crystal  symmetry  method  result
Ti2CoGa3  P63/mmc  DFT (r2SCAN)  lightness (L*) 78; redness (a*) -1; colour coordinate b* 4; metric chroma C*$_{ab}$ 4
Sr3Pd8Ag  R3m  DFT (r2SCAN)  mean Bader charge on strontium atoms 1.35 e; mean Bader charge on palladium atoms -0.51 e; mean Bader charge on silver atoms 0.01 e
monoclinic C$_{6}$H$_{7}$Br$_{2}$NO  P2$_{1}$/c  r2SCAN+rVV10  electron effective mass m* 3.20 m₀
triclinic RbRuHCl$_{6}$  P$\bar{1}$  r2SCAN+rVV10  Bader volume averaged over Rb sites 27.7 Å³; Bader volume averaged over Ru sites 12.4 Å³; Bader volume averaged over H sites 2.4 Å³; Bader volume averaged over Cl sites 27.8 Å³
monoclinic lutetium manganese fluoride LuMnF$_{7}$  P2$_{1}$/m  r2SCAN+U  formation energy from the elements -3.35 eV/atom
monoclinic C$_{16}$H$_{12}$  P2$_{1}$/c  r2SCAN+rVV10  effective electron mass in the b direction 2.9 m₀; conduction-band effective mass at 3° from the normal to the (001) plane 4.2 m₀; electron effective mass in a direction tilted 3 degrees from the a axis 12 m₀
tetragonal intermetallic Ti$_{2}$NbFe$_{3}$  P4/mmm  DFT (r2SCAN)  formation energy from the elements -0.11 eV/atom
hexagonal HfTiSbAs  P$\bar{6}$m2  DFT (r2SCAN)  shortest Ti–As distance 2.56 Å; shortest Hf–As distance 2.65 Å; shortest Ti–Sb distance 2.84 Å; shortest Hf–Sb distance 2.91 Å